We ran DFT-r2SCAN on an In atom (with a share of the trapped electrons; neighbours O at 2.06, 2.07, 2.19 and 2.23 Å; nearest metal In at 2.99 Å; 3.21 Å from the defect) at interstitial H (charge -1; as a hydroxyl; nearest metals In at 2.6 Å, In at 2.7 Å, In at 2.7 Å, In at 3.2 Å and In at 3.2 Å) in amorphous In2O3 (remark: not checked against measurements; a learned potential made the glass; it may ionize in a larger cell; metals trap two of the electrons, and in HSE06 such forms are almost never as stable as charge +1; includes a lasting rearrangement of the glass; without the cell's charged background, about 0.2 eV higher per unit of positive charge; with the core hole its sign may differ) and found that its initial-state contribution to the In 1s binding energy shift from the average over In atoms in the defect-free film is 0.14 eV and its initial-state contribution to the In 1s binding energy shift, referenced to the same atom with no defect present is 0.38 eV. We ran ωB97M-V//ωB97X-D3(BJ) on the gas-phase dissociative ionization e⁻ + WF6(NHMe2) → WF5(NHMe2) + F⁺ + 2 e⁻ (remark: not checked against measurements) and found that its thermodynamic threshold (T = 0 K) is 21.23 eV. We ran CCSD(T)//ωB97X-D3(BJ) on bond scission in a free ZrH3(SH) molecule to form ZrH3 and SH (remark: not checked against measurements) and found that its BDE(0 K) is 4.06 eV. When near-interfacial V_O with a neighboring 2 O → 2 N substitution in the a-SiO2/a-InGaZnO4 stack (model 2) (0.5 Å into the amorphous InGaZnO4 from interface 1) is calculated with HISS (remark: one site in one model; includes a wider rearrangement of the stack; a lower structure may be missing; not checked against measurements), the passivation reaction energy, atom exchange with N2 and O2 molecules, negative for an exothermic reaction, with the Fermi level at mid-gap of amorphous InGaZnO4 is 9.62 eV. We ran LAK on r²SCAN geometries on an O atom (neighbours Zn at 1.97 Å (which has 4 O), In at 2.13 Å (5 O), In at 2.22 Å (4 O), In at 2.35 Å (6 O); 2.66 Å from the defect) at an O vacancy (charge 0; the missing O was bonded to 3 In and 1 Ga; nearest metals In at 2.0 Å, In at 2.1 Å, In at 2.3 Å, Ga at 2.6 Å and In at 3.5 Å) in amorphous In-Ga-Zn oxide (In:Ga:Zn = 5:1:3) (remark: such values missed their lab check; a learned potential made the glass; it may ionize in a larger cell) and found that its ¹⁷O C_Q is 3.36 MHz and its asymmetry η_Q of the quadrupole coupling tensor is 0.50. We ran DFT-PBEsol on Hf0.5Zr0.5O2 (polar orthorhombic Pca2₁) doped with La on 6.25% of the cation sublattice and charge-balanced by vacancies on 1.56% of O sites ((001) film at +2% biaxial strain, one quasi-random Hf15Zr15La2O63 cell, single domain, axis 1 the long one and 3 along the polarization as counted from fluorite) (remark: not checked against measurements) and found that its elastic stiffness constant C44 is 76 GPa, its elastic stiffness constant C55 is 56 GPa and its elastic stiffness constant C66 is 86 GPa. We ran HSE06 on r²SCAN geometries on an O atom (neighbours Ga at 1.88 Å (which has 4 O), Ga at 1.92 Å (5 O), Zn at 2.21 Å (5 O), In at 2.31 Å (5 O); 2.72 Å from the defect) at an O vacancy holding two H (charge +1; as H2; the missing O was bonded to 2 In, 1 Ga and 1 Zn; nearest metals Zn at 2.3 Å, In at 2.3 Å, In at 2.5 Å, Ga at 2.5 Å and In at 3.3 Å) in a-In–Ga–Zn–O with cation ratio In:Ga:Zn = 1:2:1 (remark: not checked against measurements; a learned potential made the glass; this form is never the stable one in HSE06) and found that its ¹⁷O isotropic hfcc is -62.2 MHz, its oxygen-17 principal hyperfine parameter A of smallest magnitude is -52.5 MHz, its ¹⁷O hyperfine principal value (intermediate in magnitude) is -53.3 MHz and its largest-magnitude ¹⁷O A-tensor principal component is -80.8 MHz. When an O atom (bonded to 4 In; 3.54 Å from the defect) at interstitial H (charge +1; as a hydroxyl; nearest metals In at 2.3 Å, In at 2.6 Å, In at 2.7 Å, In at 2.7 Å and Ga at 3.0 Å) in a-In–Ga–Zn–O with cation ratio In:Ga:Zn = 2:2:1 is calculated with DFT-r2SCAN (remark: not checked against measurements; a learned potential made the glass; includes a lasting rearrangement of the glass; without the cell's charged background, about 0.2 eV higher per unit of positive charge; with the core hole its sign may differ), the initial-state contribution to the O 1s binding energy shift from the average over O atoms in the defect-free film is 0.28 eV and the initial-state contribution to the O 1s binding energy shift, referenced to the same atom with no defect present is -0.01 eV.